[r2SCAN] cubic BAs [F-43m], Cu on B's site, charge -2: off-centre shift of copper relative to the lattice site = 0.00 Å
[PBEsol ΔSCF on r²SCAN+rVV10 geometries] silanol-terminated SiO2 (α-cristobalite, (101) face) with 4.9 single ≡Si–OH sites per nm², surface O atom (bonded to Si, and to Hf of the adsorbate; 0.3 Å below the adsorbate-free surface's top heavy atom) beside the adsorbed product of the step O-HfCl3* + H2Se → O-HfCl2(SeH)* + HCl (earlier: HfCl4 binds at O-H and loses Cl as HCl), coverage 0.61 per nm² (remark: its lab check passed, but had no case like this; the product may have lower forms): O 1s core ionization energy (relative to the vacuum level of the surface with no adsorbate, calibrated using one experimental peak) = 537.18 eV, XPS chemical shift of O 1s from the substrate component = -0.77 eV
[r²SCAN ΔSCF on r²SCAN+rVV10 geometries] TiN(111) slab capped by a complete layer of NH in place of the next N plane, N atom (in C6H18HfN3; bonded to 2 C and Hf; accepting an H bond from N; one of 3 alike) of the adsorbed product of the step N-H* + Hf(NMe2)4 → N-Hf(NMe2)3* + HNMe2, coverage 1.08 per nm² (remark: its lab check passed, but had no case like this; an idealized termination; the product may have lower forms; the hole is probably overscreened in this small cell): N 1s binding energy (referenced to the Fermi level, calibrated to one measured line) = 398.00 eV, XPS chemical shift of N 1s from the substrate component = 0.78 eV, screening component of the substrate-referenced nitrogen 1s binding-energy shift = 1.71 eV
[ωB97X-D3(BJ)] transition state of the gas-phase ligand exchange Rh(C2H4)2(acac) + Al(CH3)3 → Rh(C2H4)2(CH3) + Al(acac)(CH3)2, singlet path, step 2 of 2; acac: acetylacetonate: Al–O distance (bond formed in the reaction) = 1.87 Å, Mayer bond order of the Al–O bond formed in the reaction = 0.78
[RPBE] missing O atom near the interface of amorphous HfO2 with amorphous InGa3Zn2O8, 0.7 Å into the amorphous InGa3Zn2O8 from interface 1, total charge 0, reaction: the O vacancy + H2 → 2 H on its cations (remark: one path at one site in one model; an end point may not be fully relaxed; the products have a lower arrangement; not checked against measurements): energy of the reaction-path end point relative to the neutral site and H2 at infinite separation = 1.81 eV
[r²SCAN+rVV10] clean wurtzite ZnO(10-10) surface, ligand transfer O* + SO2Cl2 → O-SO2Cl* + Cl*, which hands Cl to a top Zn atom (originally bonded to 3 O), 1.34 nm² cell: Cl-Zn separation at the saddle point (bond formed in the reaction) = 2.77 Å, S-O separation at the saddle point (bond formed in the reaction) = 2.23 Å, S-Cl separation at the saddle point (bond broken in the reaction) = 2.14 Å, lower bound on the imaginary frequency of the transition state = 104 1/cm
[r²SCAN+rVV10 on rescaled r²SCAN geometries] cubic trimolybdenum silicide [Pm-3n, No. 223], F interstitial (F_{i}), most stable site, F taken from F2 gas (remark: not checked against measurements): solution energy E_sol excluding zero-point energy = 1.92 eV, impurity solution energy after r2SCAN zero-point correction = 1.96 eV
[RPBE//rev-vdW-DF2] elementary step SiH3SiH* → SiH3* + SiH* on NiSi(111) with mixed Ni/Si termination (remark: not checked against measurements): reaction energy at infinite separation of the adsorbed species = -0.97 eV
[B2GP-PLYP-D3(BJ)//ωB97X-D3(BJ)] gas-phase dissociative electron attachment e⁻ + Co(CO)(NO)(NCMe) → Co(CO)(NCMe)⁻ + NO, NCMe: acetonitrile (remark: not checked against measurements; a ground state's spin is unsure): thermochemical threshold Eth(0 K) = 1.33 eV
[scalar-relativistic r²SCAN] an isolated pair of neutral Ni and Tc atoms, lowest electronic state found: HOMO level at 0.3 Å separation = -3.43 eV, HOMO level at 0.35 Å separation = -4.17 eV, HOMO level at 0.4 Å separation = -4.45 eV, HOMO level at 0.45 Å separation = -4.60 eV, HOMO level at 0.5 Å separation = -4.58 eV, HOMO level at 0.6 Å separation = -4.56 eV
[HSE06] zinc-blende boron phosphide, Sn atom occupying a B lattice site (Sn_{B}), with the pure elements as reservoirs (remark: not checked against measurements): defect formation energy at mid-gap = 4.84 eV, most stable charge state with the Fermi level at midgap = 1 e, formation energy (charge +1, Fermi level at VBM) = 3.86 eV
[r2SCAN] near-interface Si DB (back bonds to 2 Si + 1 O) in HfO2/SiO2/Si(001) model 2, 0.6 Å into the Si from interface 4, the lower (001) face of Si against SiO2 (remark: one site in one model; shallow levels aren't counted): stable charge state throughout the Si band gap = 0.00 e
[r²SCAN+rVV10] NMe3 adsorbed on bare RuO2(110), coverage 0.85 per nm², intact (remark: the slab's magnetism is unchecked; the slab's magnetism is probably much exaggerated): Bader charge on the adsorbate (net, positive for electron loss) = 0.22 e, ΔΦ = -0.89 eV, adsorbate magnetic moment, Hirshfeld spin analysis, magnitude = 0.00 μ_B
[RPBE//rev-vdW-DF2] reaction Ru(EtCp)(dmpd)* → Ru(EtCp)* + dmpd* on Ru(0001) precovered with 5.0 O per nm², 1.59 nm² cell, dmpd: 2,4-dimethylpentadienyl (remark: the barrier may be too high, as the path starts above the reactants' lowest state; the path may rise further; only an estimate, as no saddle converged): ETS − E(gas-phase reactant) = 3.20 eV
[r²SCAN-D4/SMD//B3LYP-D4 with no outer waters] the aqueous equilibrium [Al(H2O)6]³⁺ + C4H2O4²⁻ ⇌ [Al(C4H2O4)(H2O)4]⁺ + 2 H2O, ligand, in any protonation state: maleate (remark: the same calculation in ωB97M-V/SMD missed its lab check; the method's mean absolute error on like measurements is 8.8 log units): log10 of the association constant at 25 °C = 21.1
[r2SCAN] CuAu-type In0.5Ga0.5As, Si–H defect pair (Si_{Ga}–H_{i}), an ordered alloy, in its lowest form at each charge (remark: not checked against measurements): lowest eigenvalue of the elastic dipole tensor in charge state 0 (positive for lattice expansion) = -1.1 eV, intermediate eigenvalue of the elastic dipole tensor in charge state 0 (positive for lattice expansion) = -0.2 eV, maximum eigenvalue of the elastic dipole tensor Pij for q = 0 (positive = expansive) = 0.8 eV
[HSE06 on r²SCAN geometries] non-crystalline In–Ga–Zn oxide with [In]:[Ga]:[Zn] = 5:1:3, In atom (with a share of the trapped electrons; neighbours O at 2.15, 2.15, 2.22 and 2.28 Å; nearest metal Ga at 2.67 Å; 2.69 Å from the defect) at interstitial H (charge -1; as a hydroxyl; nearest metals Ga at 2.4 Å, In at 2.4 Å, In at 2.7 Å, Ga at 2.9 Å and In at 2.9 Å) (remark: such values missed their lab check, which had only other elements; a learned potential made the glass; the structure isn't a minimum in HSE06; metals trap two of the electrons, and in HSE06 such forms are almost never as stable as charge +1; includes a lasting rearrangement of the glass): quadrupole coupling constant C_Q of ¹¹⁵In = -314 MHz, electric-field-gradient (EFG) asymmetry η = 0.56
[PBEsol] hexagonal wurtzite AlN with a cation-site Ca fraction of 8.33% and an anion-site O fraction of 8.33%, stress-free, one quasi-random Al44Ca4N44O4 cell, single domain (remark: the same calculation in r2SCAN+rVV10 missed its lab check): piezoelectric strain coefficient d33 = 8.6 pm/V, piezoelectric strain coefficient d31 = -3.4 pm/V, piezoelectric strain coefficient d15 = -3.6 pm/V, d33,f piezo coefficient of a clamped thin film (c-axis direction) = 5.98 pm/V
[rev-vdW-DF2] Al(CH3)2* + TiBr4* -> Al(CH3)2Br* + TiBr3* on γ-TiAl(110) with Al termination (remark: this method missed its lab check; a lower minimum lies just before the saddle): Ea relative to separately adsorbed reactants = 0.04 eV
[r2SCAN] non-crystalline In–Ga–Zn oxide with [In]:[Ga]:[Zn] = 10:1:1, In atom (bonded to 6 O; 3.15 Å from the defect) at an O vacancy holding two H (charge 0; as two H on metals; the missing O was bonded to 2 In, 1 Ga and 1 Zn; nearest metals Ga at 2.2 Å, Zn at 2.2 Å, In at 2.2 Å, In at 2.3 Å and In at 3.6 Å) (remark: such values missed their lab check, which had only other elements; a learned potential made the glass): quadrupole coupling constant C_Q of ¹¹⁵In = -137 MHz, electric-field-gradient (EFG) asymmetry η = 0.85
[optB88-vdW//rev-vdW-DF2] CNH(a) → NH(a) + C(a), NiSi2(111), Si termination (remark: not checked against measurements): reaction energy at infinite separation of the adsorbed species = 0.80 eV
[PBE0-D3(BJ)/SMD//B3LYP-D4] the aqueous cleavage of the Si-H bond of Si(SiH3)F2-H (a cluster model of silicon) by water, 3 further explicit waters, in pure water, associative path (remark: this method missed its lab check): ΔG of the reactant complex vs. separated reactants (25 °C) = 20.1 kJ/mol, free energy of TS1 with respect to the isolated reactants at 25 °C (Si–O formation with 2 H transfers) = 41.7 kJ/mol, Gibbs free energy change for forming the intermediate adduct from the separated reactants at 25 °C = 22.0 kJ/mol, G(TS2) − G(separated reactants) for the Si–H bond-breaking and H-transfer step at 25 °C = 53.8 kJ/mol, free energy of the product complex with respect to the isolated reactants at 25 °C = -75.9 kJ/mol
[transition-state theory on rev-vdW-DF2//r²SCAN+rVV10 (no better than guessing on published processes)] bare Ru(0001) compared with β-Si3N4(0001) terminated by 6.0 OH and 6.0 NH groups per nm², initial uptake of bis(ethylcyclopentadienyl)ruthenium after the inhibitor 3-hexyne (100 Pa; a full layer wherever it stays), precursor at 10 Pa (remark: this method missed its lab check on sticking probabilities; first steps on ideal surfaces, not a film's selectivity; the slab has a lower form; this approach missed its lab check on selectivity; uptake on Ru(0001) is rough): log₁₀ of the uptake selectivity ratio, Ru(0001) over hydroxylated Si3N4, at 150 °C = 2.2, log₁₀ of the uptake selectivity ratio, Ru(0001) over hydroxylated Si3N4, at 250 °C = 0.5, log₁₀ of the uptake selectivity ratio, Ru(0001) over hydroxylated Si3N4, at 350 °C = -0.6
[RPBE//rev-vdW-DF2] elementary step SiCl* + H* → HCl* + Si* on tetragonal WSi2(112) with Si termination (remark: not checked against measurements): reaction energy at infinite separation of the adsorbed species = 1.23 eV
[HSE06-D3(BJ)//r²SCAN+rVV10] amorphous WO3 with 4.1 OH per nm² (a model of tungsten's native oxide), bis(cyclopentadienyl)dimethylhafnium adsorbed, 1.46 nm² cell (remark: not checked against measurements; one patch of a glass that a learned potential made): adsorption energy for molecular (undissociated) adsorption, negative if favourable = -0.87 eV
[LDA] TiO2 with a rutile-type crystal structure, (111) film strained 50% of the way to the lattice of IrO2, space group C2/m, the ideal rutile cell's axes a ≤ b, single domain at 0 K and fixed strain (remark: the same calculation in r2SCAN+rVV10 missed its lab check; its symmetry isn't settled; undoped rutile TiO2 comes out much too soft): out-of-plane dielectric constant between fields of ±1 MV/cm = 255, induced OOP polarization at a bias field of 1 MV/cm = 22.46 μC/cm², stored energy density U (E = 1 MV/cm, out of plane) = 10.02 J/cm³
[HSE06 on r²SCAN geometries] non-crystalline In–Ga–Zn oxide with [In]:[Ga]:[Zn] = 1:1:2, In atom (bonded to 6 O; 3.68 Å from the defect) at an O vacancy holding one H (charge -1; as H on metal; the missing O was bonded to 1 In, 1 Ga and 2 Zn; nearest metals Zn at 2.1 Å, In at 2.3 Å, Zn at 2.3 Å, Ga at 2.5 Å and Ga at 3.4 Å) (remark: such values missed their lab check, which had only other elements; a learned potential made the glass; metals trap two of the electrons, and in HSE06 such forms are almost never as stable as charge +1; includes a lasting rearrangement of the glass): quadrupole coupling constant C_Q of ¹¹⁵In = 193 MHz
[r2SCAN] S at the Σ7 (111) twist grain boundary in fcc Cu, 0.86 solute atoms per nm² (remark: this method missed its lab check): E_seg at the most stable site (reference: most stable site in bulk Cu, negative = bound) = -0.53 eV
[r²SCAN+rVV10] antipolar orthorhombic (Pbca) ZrO2 with La on 12.5% of the cation sites and compensating vacancies on 3.12% of the O sites, with the dopants filling adjacent cation planes in turn, normal to the polar phase's b axis, stress-free, Zr28La4O62 cell: cell volume normalized per cation site = 35.02 Å^3
[LAK on r²SCAN geometries] non-crystalline In–Ga–Zn oxide with [In]:[Ga]:[Zn] = 5:1:6, O atom (bonded to 3 In and 1 Zn; 3.79 Å from the defect) at interstitial H (charge +1; as a hydroxyl; nearest metals Zn at 2.2 Å, Zn at 2.3 Å, Zn at 2.4 Å, In at 2.8 Å and In at 2.9 Å) (remark: such values missed their lab check; a learned potential made the glass): C_Q(¹⁷O) = 3.07 MHz
[r²SCAN+rVV10] polar o-phase (Pca21) ZrO2 (110) film with 8 layers of metal ions and vacuum on both sides, polar axis c, with 5 H2O taken up on each face per 37 Å² cell (remark: not checked against measurements): ⟨M–O⟩ bond length of 3-coordinated surface O atoms = 2.10 Å, mean net Bader charge of surface O coordinated to 3 metal atoms = -1.32 e, average metal–OH bond length of surface μ_1-OH = 2.13 Å, average Bader charge per surface OH with 1 cation neighbor = -0.69 e, mean cation–OH bond distance for 2-fold coordinated OH at the surface = 2.20 Å, mean QTAIM charge of surface OH with 2 nearest-neighbour cations = -0.70 e
[transition-state theory on r²SCAN+rVV10 (no better than guessing on published processes)] bare Mo(110) as against amorphous SiO2 with 4.1 × 10¹⁴ OH/cm², initial uptake of bis(ethylbenzene)molybdenum with no inhibitor, precursor at 10 Pa (remark: this method missed its lab check on sticking probabilities; first steps on ideal surfaces, not a film's selectivity; one patch of a glass that a learned potential made; the limits are for a further step that takes 1 s or no time; the slab has a lower form; this approach missed its lab check on selectivity; uptake on Mo(110) may be too high; uptake on SiO2 is rough): lower limit of log10 r_uptake(Mo(110)) − log10 r_uptake(SiO2) at 150 °C = 5.9, lower limit of log10 r_uptake(Mo(110)) − log10 r_uptake(SiO2) at 250 °C = 5.9, lower limit of log10 r_uptake(Mo(110)) − log10 r_uptake(SiO2) at 350 °C = 5.9, upper bound of log_10(r_Mo(110)/r_SiO2), r = uptake rate, at 150 °C = 7.4, upper bound of log_10(r_Mo(110)/r_SiO2), r = uptake rate, at 250 °C = 9.7, upper bound of log_10(r_Mo(110)/r_SiO2), r = uptake rate, at 350 °C = 11.3